Simulation summary

According to r2SCAN+U, CuSr₂BaF₈ [P1̄, #2] has an E_form of -3.59 eV per atom. At the r2SCAN+U level, NaVCl3 [C2/c] shows an E_form of -1.77 eV per atom. According to r2SCAN, GaIrY [Pnma, #62] has an E_form of -0.94 eV per atom. At the r2SCAN level, ZnIr₄Ta₃ [P4/mmm, #123] shows an E_form of -0.58 eV per atom. According to r2SCAN, IrLaBa₃O₆ [R3̄c, #167] has an E_form of -2.63 eV per atom. According to r2SCAN, Sn₄Cu₄Zr₃ [Immm, #71] has an E_form of -0.29 eV per atom. At the r2SCAN+rVV10 level, C₁₄H₁₈BrNO₃ [P1̄, #2] shows an E_form of -0.23 eV per atom. According to r2SCAN, Ti8Ta2Rh [C2/m] has an E_form of -0.14 eV per atom. According to r2SCAN, IrZr₂ [Pnma, #62] has an E_form of -0.77 eV per atom. According to r2SCAN, Hf3GeN2 [P63/mmc] has an E_form of -1.41 eV per atom. At the r2SCAN level, NaCdGe [Imm2] shows an E_form of -0.14 eV per atom. According to r2SCAN, Zn₂Pt₃Sr₃ [Cmcm, #63] has an E_form of -0.79 eV per atom. At the r2SCAN level, L12 Tl₃La shows an E_form of -0.43 eV per atom. When it is measured, the formation enthalpy is -43.27 kcal/mol (AuCu3 type, 298 K, DTA). At the r2SCAN level, GdB₂ [P6/mmm, #191] shows an E_form of -0.52 eV per atom. At the r2SCAN level, Ga₂CuLaSi [Imm2, #44] shows an E_form of -0.54 eV per atom. According to r2SCAN+rVV10, YTb₃Tl₄S₈ [R3̄m, #166] has an E_form of -1.74 eV per atom. At the r2SCAN level, CuMgSe₂O₈ [P2₁/c, #14] shows an E_form of -1.14 eV per atom. At the r2SCAN level, AlLaGeO₅ [C2/c, #15] shows an E_form of -2.94 eV per atom. According to r2SCAN, ScMnFeC2 [I-4m2] has an E_form of -0.06 eV per atom. At the r2SCAN level, Ac₂H₂SeS [P3̄m1, #164] shows an E_form of -1.80 eV per atom. At the r2SCAN level, AlPdSc₄ [F4̄3m, #216] shows an E_form of -0.51 eV per atom. According to r2SCAN, RhIrO4 [I41md] has an E_form of -0.97 eV per atom. At the r2SCAN level, SnPt₃Ca₂ [R3̄m, #166] shows an E_form of -0.97 eV per atom. According to r2SCAN+U, NpTl₃I₂Br₆ [C2/m, #12] has an E_form of -1.10 eV per atom. At the r2SCAN level, low-temperature Cu₇PS₆ shows an E_form of -0.26 eV per atom. According to r2SCAN, rock salt NpS has an E_form of -2.02 eV per atom. At the r2SCAN level, MnCo3Pt12 [P4/mmm] shows an E_form of -0.23 eV per atom. At the r2SCAN+rVV10 level, C12H16O3S [P21] shows an E_form of -0.21 eV per atom. According to r2SCAN, Sr2Ir2Zn [Immm] has an E_form of -0.36 eV per atom. According to r2SCAN, CrRu6Ir2 [C2/m] has an E_form of -0.02 eV per atom. At the r2SCAN+rVV10 level, C26H22MnN12 [P-1] shows an E_form of 0.03 eV per atom. At the r2SCAN level, V₂Ca₃O₈ [R3̄m, #166] shows an E_form of -3.08 eV per atom. Measurements on V2Ca3O8 (R3c) find a formation enthalpy of -3782.5 kJ/mol, or -3.0156 eV/atom (298 K).